Formula; Space group; System; Theory; Remark; Result
Ga-Zn-O in the amorphous phase (Ga:Zn at. ratio 1:1); -; Ga atom (bonded to 4 O at 1.82 to 1.97 Å), sample 7, generated by quenching, no defect introduced; r2SCAN with semicore states; "such values missed their lab check; a learned potential made the glass"; ⁷¹Ga QCC (C_Q) 23.9 MHz
a free-standing (-111) film of 6 cation layers cut from monoclinic (P21/c) ZrO2; -; with 2 H2O taken up on each face, doped with 1 Al for Zr and 1 interstitial H per 44 Å² cell, dopants in the middle layers; one-shot HSE06 on r2SCAN+rVV10 orbitals and geometries; "not checked against measurements; sensitive to the arrangement of H; the k-mesh can miss a band edge"; "ionization energy of the surface with the higher vacuum level 7.35 eV; depth of the valence band maximum below the lower of the two surface vacuum levels 7.10 eV; E_vac − E_CBM at the surface with the higher vacuum level 2.03 eV; electron affinity (E_vac − E_C), lower-E_vac surface 1.78 eV; computed E_g (counting any surface states) 5.32 eV"
SiH3–H bond-breaking step SiH4* → SiH3* + H* on Si-terminated t-MoSi2(112) with 4.0 PF3 nm⁻² preadsorbed; -; simulation cell of 1.24 nm² in the surface plane; harmonic transition-state theory on RPBE//rev-vdW-DF2; "the surface itself rearranges; the layer rearranges into a lower form than its reference; an adsorbed state may be short-lived; the layer has a lower arrangement that the search missed; counts from the reactant's rearranged layer; the top may be too high, as its layer is in a higher form than the reactant's; the search may have missed a lower arrangement of the layer"; "log10(k_f/s⁻¹) at 200 °C 1.2; log10(k_f/s⁻¹) at 300 °C 3.0; log10(k_f/s⁻¹) at 400 °C 4.3"
antipolar orthorhombic (Pbca) ZrO2 co-doped with 3.12 cat.% Sc and 3.12 cat.% V; -; no applied stress, one SQS realization with cell contents Zr30ScVO64; r2SCAN+rVV10; -; "mean Bader net atomic charge on scandium 2.14 e; mean Bader net atomic charge on zirconium 2.69 e; mean Bader net atomic charge on vanadium 2.34 e; mean Bader net atomic charge on oxygen -1.33 e"
Si(111) with one F bonded to every outermost Si atom; -; etch step ClF(g) → Cl (on the site's own Si) + F (on the site's own Si), with the surface's Si-Si (the named bond) and Si-F parted, and Si-F formed (the first reaction of ClF near the Si-Si back bond of (*Si)3SiF), lateral cell area of 1.15 nm²; r2SCAN+rVV10; "this method missed its lab check on barriers; another bond may react more easily"; "activation energy from the adsorbed state 0.47 eV; transition-state energy relative to the separated reactants 0.29 eV; activation barrier in the reverse direction 4.30 eV; max_(i<j) (E_j − E_i) along the reaction path 0.47 eV"
6-atom Re cluster on the bare TiC(100) surface; -; lowest in energy among the heaped or upright isomers; r2SCAN+rVV10; -; "closest Re···Re contact within the cluster 2.37 Å; minimum distance to surface C atoms 1.92 Å; q_B(cluster) 0.48 e; sum of the Hirshfeld spin moments of the cluster atoms 1.2 Bohr magnetons; adhesion energy of the cluster to the support, without cluster relaxation energy (positive = attractive) 16.73 eV"
In-Zn-O in the amorphous phase (In:Zn at. ratio 2:1); -; "O atom (of a hydroxyl; neighbours In at 2.16 Å (which has 6 O), In at 2.17 Å (5 O), In at 2.33 Å (5 O); H at 0.990 Å; 0.99 Å from the defect) at interstitial H (charge +1; as a hydroxyl; nearest metals In at 2.6 Å, In at 2.6 Å, In at 2.7 Å, Zn at 2.8 Å and Zn at 2.9 Å), broadened by 1 eV, energy scale aligned to the experimental peak of ZnO"; r2SCAN with half a core hole; "not checked against measurements; a learned potential made the glass"; "absolute height of the 1st of 2 peaks in the oxygen K-edge absorption spectrum 0.62 Mb; σ_abs at O K-edge peak 2 of 2 1.65 Mb"
In-Ga-O in the amorphous phase (In:Ga at. ratio 1:2); -; "O atom (bonded to 1 In and 2 Ga; 3.24 Å from the defect) at interstitial H (charge -1; as H on metal; nearest metals Ga at 1.8 Å, In at 2.0 Å, In at 2.7 Å, Ga at 3.2 Å and In at 3.4 Å)"; DFT (r2SCAN); "such values missed their lab check; a learned potential made the glass; usually not the lowest form at this charge"; "electric quadrupole coupling constant C_Q of the O-17 nucleus -5.24 MHz; asymmetry parameter of the nuclear quadrupole interaction 0.89"
sinoite (Si2N2O); -; Cr dopant on a Si site, total magnetization (μB): 3 for q = -3, 4 for q = -4; DFT (r2SCAN); "one charge is never the lowest (negative U); the same atoms are lower as another defect; the spin is unsure; an unsure charge correction; one charge would lose its carrier to a band; such values missed their lab check"; emission linewidth at 0 K for hole capture by the -4 charge state 0.54 eV
silanol-terminated SiO2 (α-cristobalite, (101) face) with 4.9 single ≡Si–OH sites per nm²; -; "C atom (bonded to H, O and 2 C; one of 4 alike) of intact adsorbed Zr(OiPr)4, adsorbed at a surface density of 0.61 × 10¹⁴ per cm²"; HSE06 ΔSCF on r2SCAN+rVV10 geometries; "its lab check passed, but had no case like this; at best metastable, as a reacted form is lower"; C 1s binding energy (referenced to the vacuum level of the adsorbate-free surface, calibrated to one measured line) 291.42 eV
amorphous indium gallium zinc oxide with an atomic ratio of In:Ga:Zn = 1:2:1; -; "O atom (neighbours Ga at 1.82 Å (which has 4 O), In at 2.11 Å (5 O), In at 2.18 Å (5 O); 3.09 Å from the defect) at an O vacancy (charge 0; the missing O was bonded to 2 In and 1 Ga; nearest metals Zn at 1.5 Å, Ga at 1.8 Å, In at 2.2 Å, In at 2.4 Å and In at 3.7 Å), broadened by 1 eV, energy scale aligned to the experimental peak of ZnO"; r2SCAN with a full core hole; "not checked against measurements; a learned potential made the glass"; "absolute height of the 1st of 2 peaks in the oxygen K-edge absorption spectrum 1.07 Mb; σ_abs at O K-edge peak 2 of 2 1.00 Mb"
free-standing rutile (P42/mnm) SnO2(001) slab with 10 cation layers; -; HF adsorbed on both faces, 1 per 23 Å² on each; one-shot HSE06 on r2SCAN+rVV10 orbitals and geometries; "not checked against measurements; sensitive to the arrangement of H; the k-mesh can miss a band edge"; "EA (bulk band edge, higher-vacuum-level surface) 6.51 eV; electron affinity E_vac − E_C (bulk E_C, lower of the two faces' vacuum levels) 6.46 eV"
monoclinic HfO2; P21/c; Sn on Hf's site next to W on Hf's site, charge +1, spin 1/2, about C1 symmetry, nucleus: Hf with 7 O at 2.03 to 2.23 Å, 3.43 Å from the atom with the most spin; r2SCAN on HSE06 geometries; -; atomic spin population (Voronoi partitioning) 0.007 electrons
In-Ga-O in the amorphous phase (In:Ga at. ratio 3:1); -; "O atom (bonded to 4 In; 3.90 Å from the defect) at an O vacancy holding two H (charge +2; as one H on metal and a hydroxyl; the missing O was bonded to 3 In and 1 Ga; nearest metals In at 2.1 Å, Ga at 2.2 Å, In at 2.2 Å, In at 2.5 Å and In at 3.4 Å)"; LAK on r2SCAN geometries; "such values missed their lab check; a learned potential made the glass"; electric quadrupole coupling constant C_Q of the O-17 nucleus -1.28 MHz
Zn at an W site in a-Ru46W28N26; -; average over sites; DFT (r2SCAN); "not checked against measurements; a learned potential made the glass; only 2 sites gave a value"; E_f of the substitutional defect relative to bulk Zn and bulk W 0.91 eV
bilayer of H-WSeTe (Te-W-Se from the bottom) on H-WSeTe (Se-W-Te from the bottom) in AbA BcB stacking; -; anion positions in capital letters, lowest atomic plane first; rev-vdW-DF2; "not checked against measurements; sensitive to the choice of valence shells"; vertical distance between the nearest atomic planes of adjacent layers 3.560 Å